Computed values

With PET-OMAD-S (machine-learned potential), we obtain for rhombohedral CsK3SSe [R3m] a mixing enthalpy with respect to R-3m Cs4SSe and R-3m K4SSe of 15.47 meV/atom.